Calculated properties

Crystal  Symmetry  Functional  Result
orthorhombic ordered SrMg0.5Zn0.5Cu  No. 72  r2SCAN meta-GGA  Sr 4d partial density of states at the Fermi level per eV per Sr atom 0.79; Cu 3d partial density of states at the Fermi level per eV per Cu atom 0.061; Zn 3d partial density of states at the Fermi level per eV per Zn atom 0.005
tetragonal Fe2AlSi  No. 123  r2SCAN meta-GGA  Fe 3d partial density of states at the Fermi level per eV per Fe atom 1.10; Al 3p partial density of states at the Fermi level per eV per Al atom 0.096; Si 3p partial density of states at the Fermi level per eV per Si atom 0.086
triclinic MoGaAl  No. 1  r2SCAN meta-GGA  Mo 4d partial density of states at the Fermi level per eV per Mo atom 0.56; Ga 4s partial density of states at the Fermi level per eV per Ga atom 0.018; Ga 4p partial density of states at the Fermi level per eV per Ga atom 0.096; Al 3p partial density of states at the Fermi level per eV per Al atom 0.088
CoNi5Rh4  C2/m  r2SCAN meta-GGA  Co 3d partial density of states at the Fermi level per eV per Co atom 0.66; Ni 3d partial density of states at the Fermi level per eV per Ni atom 0.81; Rh 4d partial density of states at the Fermi level per eV per Rh atom 0.80
cubic BaMnGa3  No. 221  r2SCAN meta-GGA  Ba 5d partial density of states at the Fermi level per eV per Ba atom 0.13; Mn 3d partial density of states at the Fermi level per eV per Mn atom 0.082; Ga 4s partial density of states at the Fermi level per eV per Ga atom 0.003; Ga 4p partial density of states at the Fermi level per eV per Ga atom 0.069
W4Mo4Cr  Fmmm  r2SCAN meta-GGA  W 5d partial density of states at the Fermi level per eV per W atom 0.34; Mo 4d partial density of states at the Fermi level per eV per Mo atom 0.41; Cr 3d partial density of states at the Fermi level per eV per Cr atom 0.72
monoclinic NiRuIr3  No. 11  r2SCAN meta-GGA  Ni 3d partial density of states at the Fermi level per eV per Ni atom 1.29; Ru 4d partial density of states at the Fermi level per eV per Ru atom 1.29; Ir 5d partial density of states at the Fermi level per eV per Ir atom 1.03
hexagonal Mg2Fe3Ge  No. 194  r2SCAN meta-GGA  Fe 3d partial density of states at the Fermi level per eV per Fe atom 0.66; Ge 4s partial density of states at the Fermi level per eV per Ge atom 0.017; Ge 4p partial density of states at the Fermi level per eV per Ge atom 0.11
monoclinic Y6BiAs3S2  No. 12  r2SCAN meta-GGA  Y 4d partial density of states at the Fermi level per eV per Y atom 0.45; Bi 6s partial density of states at the Fermi level per eV per Bi atom 0.003; Bi 6p partial density of states at the Fermi level per eV per Bi atom 0.12; As 4s partial density of states at the Fermi level per eV per As atom 0.003; As 4p partial density of states at the Fermi level per eV per As atom 0.070; S 3p partial density of states at the Fermi level per eV per S atom 0.054
Te2Se  P-3m1  r2SCAN+rVV10  Te 5s partial density of states at the Fermi level per eV per Te atom 0.022; Te 5p partial density of states at the Fermi level per eV per Te atom 0.22; Se 4p partial density of states at the Fermi level per eV per Se atom 0.36
tetragonal Ca2Rh4InGe3  No. 115  r2SCAN meta-GGA  Ca 3d partial density of states at the Fermi level per eV per Ca atom 0.25; Rh 4d partial density of states at the Fermi level per eV per Rh atom 0.44; In 5s partial density of states at the Fermi level per eV per In atom 0.065; In 5p partial density of states at the Fermi level per eV per In atom 0.36; Ge 4s partial density of states at the Fermi level per eV per Ge atom 0.047; Ge 4p partial density of states at the Fermi level per eV per Ge atom 0.35
SrTi2Pt2  I4/mmm  r2SCAN meta-GGA  Sr 4d partial density of states at the Fermi level per eV per Sr atom 0.58; Ti 3d partial density of states at the Fermi level per eV per Ti atom 0.86; Pt 5d partial density of states at the Fermi level per eV per Pt atom 0.10
cubic SrNi4In  No. 216  r2SCAN meta-GGA  Sr 4d partial density of states at the Fermi level per eV per Sr atom 0.12; Ni 3d partial density of states at the Fermi level per eV per Ni atom 0.58; In 5s partial density of states at the Fermi level per eV per In atom 0.074; In 5p partial density of states at the Fermi level per eV per In atom 0.16
η-carbide Mo6Fe6C  -  r2SCAN meta-GGA  Mo 4d partial density of states at the Fermi level per eV per Mo atom 0.87; Fe 3d partial density of states at the Fermi level per eV per Fe atom 0.55; C 2p partial density of states at the Fermi level per eV per C atom 0.055
tetragonal LaNbGa  No. 129  r2SCAN meta-GGA  La 5d partial density of states at the Fermi level per eV per La atom 0.52; La 4f partial density of states at the Fermi level per eV per La atom 0.047; Nb 4d partial density of states at the Fermi level per eV per Nb atom 0.67; Ga 4s partial density of states at the Fermi level per eV per Ga atom 0.017; Ga 4p partial density of states at the Fermi level per eV per Ga atom 0.31
tetragonal Ni12As5  No. 87  r2SCAN meta-GGA  Ni 3d partial density of states at the Fermi level per eV per Ni atom 0.62; As 4s partial density of states at the Fermi level per eV per As atom 0.049; As 4p partial density of states at the Fermi level per eV per As atom 0.35
tetragonal LaScPd6  No. 123  r2SCAN meta-GGA  La 5d partial density of states at the Fermi level per eV per La atom 0.43; La 4f partial density of states at the Fermi level per eV per La atom 0.031; Sc 3d partial density of states at the Fermi level per eV per Sc atom 0.31; Pd 4d partial density of states at the Fermi level per eV per Pd atom 0.093
Ba4Cu3Ga  Pmm2  r2SCAN meta-GGA  Ba 5d partial density of states at the Fermi level per eV per Ba atom 1.04; Cu 3d partial density of states at the Fermi level per eV per Cu atom 0.098; Ga 4s partial density of states at the Fermi level per eV per Ga atom 0.014; Ga 4p partial density of states at the Fermi level per eV per Ga atom 0.99
monoclinic Sc6Si2AsSe3  No. 12  r2SCAN meta-GGA  Sc 3d partial density of states at the Fermi level per eV per Sc atom 0.32; Si 3p partial density of states at the Fermi level per eV per Si atom 0.092; As 4s partial density of states at the Fermi level per eV per As atom 0.001; As 4p partial density of states at the Fermi level per eV per As atom 0.045; Se 4p partial density of states at the Fermi level per eV per Se atom 0.042
monoclinic Pt3Si  No. 11  r2SCAN meta-GGA  Pt 5d partial density of states at the Fermi level per eV per Pt atom 0.30; Si 3p partial density of states at the Fermi level per eV per Si atom 0.20
La4SbAs2Se  P2/m  r2SCAN+rVV10  La 5d partial density of states at the Fermi level per eV per La atom 0.42; La 4f partial density of states at the Fermi level per eV per La atom 0.062; Sb 5s partial density of states at the Fermi level per eV per Sb atom 0.001; Sb 5p partial density of states at the Fermi level per eV per Sb atom 0.088; As 4s partial density of states at the Fermi level per eV per As atom 0.001; As 4p partial density of states at the Fermi level per eV per As atom 0.058
monoclinic BaAg3As2  No. 12  r2SCAN meta-GGA  Ba 5d partial density of states at the Fermi level per eV per Ba atom 0.16; Ag 4d partial density of states at the Fermi level per eV per Ag atom 0.051; As 4s partial density of states at the Fermi level per eV per As atom 0.030; As 4p partial density of states at the Fermi level per eV per As atom 0.36
tetragonal CaY5Mg4  No. 123  r2SCAN meta-GGA  Ca 3d partial density of states at the Fermi level per eV per Ca atom 0.55; Y 4d partial density of states at the Fermi level per eV per Y atom 1.26
orthorhombic Ni13Zn3  No. 38  r2SCAN meta-GGA  Ni 3d partial density of states at the Fermi level per eV per Ni atom 1.12; Zn 3d partial density of states at the Fermi level per eV per Zn atom 0.018